DFT results

vdW-DF-cx predicts that tetragonal Ti3NbMoAl3 in P4mm, no. 99 has a density of states within about 0.4 eV of the Fermi energy of 0.988 states/eV per atom.